Calculated properties

Compound; Symmetry; Theory; Result
Eu1 In1 N1; P4/nmm; DFT (r2SCAN); "maximum on-site magnetic moment 6.45 μB; Js 1.35 T; Fermi-level spin polarization magnitude 84 %; energetic preference for ferromagnetism over the lowest-lying alternative ordering 5 meV per magnetic atom"
Co3 O8 Ru1; Immm; DFT (r2SCAN); "crystallographic density Dx 6.25 g/cm^3; E_hull (compound itself excluded from the hull) -5 meV/atom; cohesive energy Ec 4.76 eV/atom; DOS at the Fermi level 0.25 per eV per atom"
(110) Tc2 Ti1 surface; I4/mmm; BEEF-vdW, on RPBE's structures; adsorption energy ΔE_ads of CO calculated with the BEEF-vdW functional -2.05 eV
Ga2 O6 Sr3; R-3m; DFT (r2SCAN); calculated bandgap energy 3.40 eV